Computed values

r2SCAN+rVV10 predicts that NaCl-type GaN with 16.7% Mg and 16.7% Ti substitution on the cation sublattice (stress-free, Ga32Mg8Ti8N48 SQS supercell, one configuration) has an average effective coordination number of Ga of 5.9, a mean bond length of gallium atoms of 2.109 Å, an average effective coordination number of Ti of 5.7, a mean bond length of titanium atoms of 2.071 Å, an average effective coordination number of Mg of 6.0 and a mean bond length of magnesium atoms of 2.169 Å.
r2SCAN+rVV10 predicts that scandium-doped zinc blende GaN, 33.3 at.% on the cation sublattice (stress-free, Ga32Sc16N48 SQS supercell, one configuration) has an average effective coordination number of Ga of 4.0, a mean bond length of gallium atoms of 1.962 Å, an average effective coordination number of Sc of 4.0, a mean bond length of scandium atoms of 2.074 Å, an average effective coordination number of N of 3.9 and a mean bond length of nitrogen atoms of 1.992 Å.
r2SCAN+rVV10 gives tetragonal (P42/nmc) ZrO2 with Ga on 12.5% of the cation sites and compensating vacancies on 3.12% of the O sites (clamped to the polar phase's (001) plane at -2% biaxial strain, in its own lowest orientation, one quasi-random Zr28Ga4O62 cell) (remark: the tetragonal cell is distorted, and is tetragonal only on average) an average effective coordination number of Ga of 4.5, a mean bond length of gallium atoms of 1.921 Å, an average effective coordination number of Zr of 6.6, a mean bond length of zirconium atoms of 2.139 Å, an average effective coordination number of O of 3.2 and a mean bond length of oxygen atoms of 2.110 Å.
r2SCAN+rVV10 predicts that layered hexagonal (held flat) GaN with Zn on 4.17% of the cation sites and Nb on 2.08% of the cation sites (stress-free, one quasi-random Ga45Zn2NbN48 cell) has an average effective coordination number of Ga of 3.5, a mean bond length of gallium atoms of 1.936 Å, an average effective coordination number of Zn of 3.2, a mean bond length of zinc atoms of 1.979 Å, an average effective coordination number of Nb of 3.9 and a mean bond length of niobium atoms of 1.965 Å.
r2SCAN+rVV10 gives Nd-substituted wurtzite GaN (16.7% cation-site substitution) (stress-free, Ga40Nd8N48 SQS supercell, one configuration) an average effective coordination number of Ga of 4.0, a mean bond length of gallium atoms of 1.963 Å, an average effective coordination number of Nd of 4.0, a mean bond length of neodymium atoms of 2.301 Å, an average effective coordination number of N of 3.6 and a mean bond length of nitrogen atoms of 1.979 Å.
r2SCAN+rVV10 predicts that Sc-substituted GaN in the layered hexagonal phase, kept flat, with Sc at 8.33% cation-site occupancy (εxx = εyy = +1% referred to the wurtzite phase's (0001) plane, one SQS realization, Ga44Sc4N48) has an average effective coordination number of Ga of 3.1, a mean bond length of gallium atoms of 1.865 Å, an average effective coordination number of Sc of 4.2, a mean bond length of scandium atoms of 2.056 Å, an average effective coordination number of N of 3.1 and a mean bond length of nitrogen atoms of 1.875 Å.
r2SCAN+rVV10 predicts that Y-substituted GaN in the layered hexagonal phase, kept flat, with Y at 16.7% cation-site occupancy (εxx = εyy = -3% referred to the wurtzite phase's (0001) plane, one SQS realization, Ga40Y8N48) has an average effective coordination number of Ga of 3.3, a mean bond length of gallium atoms of 1.864 Å, an average effective coordination number of Y of 4.0, a mean bond length of yttrium atoms of 2.223 Å, an average effective coordination number of N of 2.9 and a mean bond length of nitrogen atoms of 1.880 Å.
r2SCAN+rVV10 gives polar orthorhombic Hf0.5Zr0.5O2 (space group 29) with cation-site Ga at 6.25% and compensating O vacancies on 1.56% of the O sublattice (εxx = εyy = -3% referred to the polar phase's (001) plane, this phase's own lowest-energy orientation, one SQS realization, Hf15Zr15Ga2O63) an average effective coordination number of Ga of 5.1, a mean bond length of gallium atoms of 1.967 Å, an average effective coordination number of Hf of 6.7, a mean bond length of hafnium atoms of 2.120 Å, an average effective coordination number of Zr of 6.5 and a mean bond length of zirconium atoms of 2.128 Å.
r2SCAN+rVV10 predicts that Sc-substituted GaN in the layered hexagonal phase, kept flat, with Sc at 25% cation-site occupancy (εxx = εyy = -2% referred to the wurtzite phase's (0001) plane, one SQS realization, Ga36Sc12N48) has an average effective coordination number of Ga of 3.1, a mean bond length of gallium atoms of 1.825 Å, an average effective coordination number of Sc of 3.8, a mean bond length of scandium atoms of 2.013 Å, an average effective coordination number of N of 3.1 and a mean bond length of nitrogen atoms of 1.857 Å.
r2SCAN+rVV10 gives wurtzite Ga0.75Sc0.25N with Y on 4.17% of the cation sites (stress-free, one quasi-random Ga34Sc12Y2N48 cell) an average effective coordination number of Ga of 4.0, a mean bond length of gallium atoms of 1.958 Å, an average effective coordination number of Sc of 4.0, a mean bond length of scandium atoms of 2.080 Å, an average effective coordination number of Y of 4.0 and a mean bond length of yttrium atoms of 2.207 Å.
r2SCAN+rVV10 predicts that Sr-Ti codoped zincblende GaN with 12.5% and 12.5% of the cations replaced, respectively (stress-free, Ga36Sr6Ti6N48 SQS supercell, one configuration) has an average effective coordination number of Ga of 3.9, a mean bond length of gallium atoms of 1.962 Å, an average effective coordination number of Ti of 3.9, a mean bond length of titanium atoms of 1.925 Å, an average effective coordination number of Sr of 4.0 and a mean bond length of strontium atoms of 2.384 Å.
r2SCAN+rVV10 gives monoclinic ZrO2 (P21/c) alloyed with Ga and Nb at 12.5% and 12.5% of the metal sites, respectively (stress-free, Zr24Ga4Nb4O64 SQS supercell, one configuration) an average effective coordination number of Ga of 5.3, a mean bond length of gallium atoms of 1.989 Å, an average effective coordination number of Zr of 6.5, a mean bond length of zirconium atoms of 2.128 Å, an average effective coordination number of Nb of 6.1 and a mean bond length of niobium atoms of 2.023 Å.
r2SCAN+rVV10 predicts that tetragonal (P42/nmc) ZrO2 with Ga on 6.25% of the cation sites and Ta on 6.25% of the cation sites (stress-free, one quasi-random Zr28Ga2Ta2O64 cell) has an average effective coordination number of Ga of 4.0, a mean bond length of gallium atoms of 1.884 Å, an average effective coordination number of Zr of 6.4, a mean bond length of zirconium atoms of 2.139 Å, an average effective coordination number of Ta of 5.9 and a mean bond length of tantalum atoms of 2.005 Å.
r2SCAN+rVV10 predicts that wurtzite GaN with Ca on 16.7% of the cation sites and Sn on 16.7% of the cation sites (stress-free, one quasi-random Ga32Ca8Sn8N48 cell) has an average effective coordination number of Ga of 3.9, a mean bond length of gallium atoms of 1.960 Å, an average effective coordination number of Ca of 4.0, a mean bond length of calcium atoms of 2.276 Å, an average effective coordination number of Sn of 3.9 and a mean bond length of tin atoms of 2.064 Å.
r2SCAN+rVV10 predicts that In-substituted GaN in the layered hexagonal phase, kept flat, with In at 33.3% cation-site occupancy (stress-free, Ga32In16N48 SQS supercell, one configuration) has an average effective coordination number of Ga of 3.5, a mean bond length of gallium atoms of 1.953 Å, an average effective coordination number of In of 4.2, a mean bond length of indium atoms of 2.160 Å, an average effective coordination number of N of 3.5 and a mean bond length of nitrogen atoms of 2.002 Å.
r2SCAN+rVV10 predicts that layered hexagonal (held flat) GaN with Ca on 4.17% of the cation sites and Ti on 4.17% of the cation sites (stress-free, one quasi-random Ga44Ca2Ti2N48 cell) has an average effective coordination number of Ga of 3.6, a mean bond length of gallium atoms of 1.951 Å, an average effective coordination number of Ca of 4.6, a mean bond length of calcium atoms of 2.240 Å, an average effective coordination number of Ti of 4.2 and a mean bond length of titanium atoms of 1.979 Å.